Computed values

single oxygen vacancy near the interface between (100)-oriented orthorhombic Hf<sub>0.5</sub>Zr<sub>0.5</sub>O<sub>2</sub> and the amorphous SiO<sub>2</sub> beneath it, d = 0.3 Å from interface 2, in the o-Hf<sub>0.5</sub>Zr<sub>0.5</sub>O<sub>2</sub> region by r²SCAN (remark: one site in one model; the defect moves or rebonds away from this site; the same calculation in HSE06 missed its lab check) -> position of the +2/0 level above the valence-band top of orthorhombic Hf<sub>0.5</sub>Zr<sub>0.5</sub>O<sub>2</sub> 3.04 eV
single oxygen vacancy near the interface between (100)-oriented orthorhombic Hf<sub>0.5</sub>Zr<sub>0.5</sub>O<sub>2</sub> and the amorphous Al<sub>2</sub>O<sub>3</sub> beneath it, 1.3 Å from interface 1 in a-Al<sub>2</sub>O<sub>3</sub>, coordinated by 3 Al by TASK (remark: one site in one model; a metastable level in HSE06; includes a wider rearrangement of the stack; not converged with the cell's size; a lower structure may be missing; the same calculation in HSE06 missed its lab check) -> position of the +2/+1 level above the valence-band top of orthorhombic Hf<sub>0.5</sub>Zr<sub>0.5</sub>O<sub>2</sub> 3.11 eV